Simulation summary

We ran PET-MAD-S 1.6 (machine-learned potential) on LuNbN2F2 [#115] and found that its E_f is -2.43 eV per atom.
We ran DFT (PBE) on ordered Ba0.5Sr0.5MnO3 [#225] (remark: not the ground state) and found that its E_f is -2.17 eV per atom.
When LiSn2Si4 [Amm2] is calculated with DFT-LDA, the E_f is 0.19 eV per atom.
We ran PBE+D3 on GaAlPBi [#1] (remark: doubtful: it includes the strain energy of another functional's geometry) and found that its E_f is -0.12 eV per atom.
When ordered Zr0.25Ti0.75Si2 [#38] is calculated with optB86b-vdW (remark: doubtful: it includes the strain energy of another functional's geometry), the E_f is -0.59 eV per atom.
We ran RPBE on Au9In2Sn [#164] (remark: doubtful: it includes the strain energy of another functional's geometry) and found that its E_f is -0.04 eV per atom.
When Sn4C3Ge [#156] is calculated with DFT-LDA, the E_f is 0.84 eV per atom.
We ran SCAN on Ba2RuNbO6 [#123] (remark: doubtful: it includes the strain energy of another functional's geometry) and found that its E_f is -2.66 eV per atom.
We ran SevenNet-l3i5 (machine-learned potential) on W2N [#141] and found that its E_f is -0.06 eV per atom. Experimentally, W2N (face-centred cubic, Fm-3m) has a formation enthalpy of -17.2 kcal/mol.
We ran DFT (PBE) on HfZr3CN3 [R3m] and found that its E_f is -1.58 eV per atom.
We ran DFT-LDA on VWS2Se2 [#187] (remark: doubtful: it includes the strain energy of another functional's geometry) and found that its E_f is -0.87 eV per atom.
When W2MoO9 [#164] is calculated with r2SCAN meta-GGA, the E_f is -2.15 eV per atom.
When Pb2GeS3 [#164] is calculated with SevenNet-l3i5 (machine-learned potential), the E_f is -0.41 eV per atom.
We ran SevenNet-l3i5 (machine-learned potential) on NiCuSn8 [#21] and found that its E_f is -0.04 eV per atom.
We ran SevenNet-l3i5 (machine-learned potential) on HfWMo2N4 [#10] and found that its E_f is -0.62 eV per atom.
We ran MACE-MPA-0 (machine-learned potential) on MoCo3Ge4 [#146] and found that its E_f is -0.15 eV per atom.
We ran r2SCAN meta-GGA on RuCo2NiSi8 [R3m] and found that its E_f is -0.38 eV per atom.
We ran PET-OMat-S (machine-learned potential) on TiNiAl2 [#31] and found that its E_f is -0.44 eV per atom.
We ran DFT (PBE) on SbTaO4 [Cmmm] (remark: doubtful: it includes the strain energy of another functional's geometry) and found that its E_f is -2.00 eV per atom.
We ran DFT-LDA on GaB5N4P2 [P3m1] (remark: doubtful: it includes the strain energy of another functional's geometry) and found that its E_f is 0.07 eV per atom.
We ran rVV10 on 1T-TiSe2 [#164] and found that its E_f is -1.08 eV per atom.
We ran WC on Hg4Zn4S5Se3 [Cm] and found that its E_f is -0.56 eV per atom.
We ran PET-OMat-S (machine-learned potential) on MnFe2Pd3 [#123] and found that its E_f is -0.09 eV per atom.
When Hf2SnO6 [Immm] is calculated with DFT (PBE), the E_f is -2.76 eV per atom.